Calculated properties

r2SCAN run on MoSi₂ (I4/mmm), Hᵢ center, ground-state configuration, H adjacent to 2 Si and 2 Mo finished: lowest of the three local vibrational mode energies of H (host atoms fixed) = 124 meV, second-lowest of the three local vibrational mode energies of H (host atoms fixed) = 143 meV, highest H vibrational frequency ħω in the rigid-lattice approximation = 163 meV
harmonic transition-state theory on optB88-vdW//rev-vdW-DF2 run on SiCl₄* dissociation to SiCl₃* + Cl* on the Ni/Si termination of NiSi(111), EtCp-precovered at 1.9 nm⁻², supercell area of 1.54 nm² (remark: the same calculation in rev-vdW-DF2 missed its lab check on clean surfaces' barriers; may be too fast, as any rise to the separated fragments isn't counted) finished: log10 of the rate constant of the forward reaction in s⁻¹ at 200 °C = 6.7, log10 of the rate constant of the forward reaction in s⁻¹ at 300 °C = 7.7, log10 of the rate constant of the forward reaction in s⁻¹ at 400 °C = 8.4, log10 of the reactive sticking coefficient at 300 °C, neglecting site blocking by the layer = -2.9
HSE06 run on InGaZnO₄ (P2/m), W_In-Zn_Ga associate, with an ordered cation distribution, In sublattice site surrounded by 6 O at 2.19 Å on average, net spin moment 1 μB when the charge is +1 and 2 μB when it is 0, in a metastable geometry when it is +1 (remark: from an extrapolated curve; such values missed their lab check) finished: ΔE_rel at q = 0, initial geometry q = +1 = 0.91 eV, Huang–Rhys factor in charge state 0, starting from the geometry of charge state +1 = 20
optB88-vdW on rev-vdW-DF2 geometries run on bare AlN(101̄0) surface, ordered monolayer of the thiol C6H5F9S (R-SH → RS* + H*, R = 1H,1H,2H,2H-perfluorohexyl, H* on a surface anion), 3.24 molecules/nm², 1 per cell (remark: not checked against measurements) finished: ΔE_rxn per molecule (vs uncoated surface + gas, negative if favourable) = -3.80 eV
r²SCAN+rVV10 run on Si(100)-(2×1) surface with every surface dimer terminated by one F per atom, etch step Br(g) → Br (on its neighbour Si), with the surface's Si-Si parted (the first reaction of Br• near the Si-Si dimer bond of (*Si)2(*SiF)SiF), 1.18 nm² supercell (remark: not checked against measurements; the path was followed in a higher electronic state; without the halogen atom's spin-orbit coupling) finished: reaction energy ΔE_r from the isolated reactants to the product = -1.33 eV
r²SCAN+rVV10 run on MFM capacitor at V = 0 (film: Pca21 ZrO₂ (001), both electrodes: Mo (110)), 8 cation planes thick, bcc Mo strained to fit the film, abrupt single-domain model, polarization counted from cubic fluorite, with 1/2 O added for each outermost cation at its top interface, polarized away from the top interface, planes counted from the interface that the polarization points away from (remark: not checked against measurements) finished: layer-resolved density of states at E_F for cation layer 7 = 0.0088 per eV per cation, layer-resolved density of states at E_F for cation layer 8 = 0.16 per eV per cation
PBEsol run on polar o-phase Hf₀.₅Zr₀.₅O₂ (Pca21, No. 29) with S at an anion-site fraction of 6.25%, unstressed, one Hf₁₆Zr₁₆O₆₀S₄ SQS, uniform polarization inversion, polar → tetragonal → reversed polar (remark: not checked against measurements; the tetragonal structure is no minimum here, so the path may pass by others) finished: ΔE between final and initial polarization states, E_final − E_initial, with dopants kept on their original sites = 0.3 meV per formula unit, ferroelectric polarization P_s along c, half of the total reversal 2P_s = 65.7 μC/cm²
r2SCAN run on Mn at the Si site of the Σ9 (221) symmetric tilt grain boundary about [11̄0] in fluorite CoSi₂, 2.36 solutes per nm² of boundary finished: min. Mn-Si interatomic distance, d_min = 2.44 Å, min. Mn-Co interatomic distance, d_min = 2.51 Å, QTAIM (Bader) atomic charge of the Mn solute = 0.54 e, GB expansion along the plane normal, referenced to the clean GB = -0.08 Å, moment on the Mn solute atom = 2.72 μ_B